Computed values

adlayer of acac on Al-terminated NiAl(100), 1.49 nm² cell, acac: acetylacetonate; optB88-vdW//rev-vdW-DF2 (remark: not checked against measurements); mean formation energy per adsorbate (0.7 per nm², against CH4(g), H2O(g) and H2(g)) 1.39 eV; mean formation energy per adsorbate (1.3 per nm², against CH4(g), H2O(g) and H2(g)) 1.48 eV; mean formation energy per adsorbate (2.0 per nm², against CH4(g), H2O(g) and H2(g)) 1.51 eV; mean formation energy per adsorbate (2.7 per nm², against CH4(g), H2O(g) and H2(g)) 1.53 eV; mean formation energy per adsorbate (3.3 per nm², against CH4(g), H2O(g) and H2(g)) 1.87 eV
OH overlayer on the Al/Cu-terminated θ-CuAl2(101) surface, surface cell area 1.41 nm²; r²SCAN+rVV10//rev-vdW-DF2 (remark: not checked against measurements; the surface itself rearranges); mean formation energy per adsorbate (8.5 per nm², against H2O(g) and H2(g)) -1.43 eV